DFT results

HSE run on MgO (magnesium oxide), Au substitutional on Mg (Au_Mg), μ_tot(q = +2) = 1 μB, μ_tot(q = +1) = 2 μB (remark: the spin is unsure) finished: (+2/+1) double donor level above the valence band = 1.37 eV, (+2/+1) double donor level below the conduction band = 5.17 eV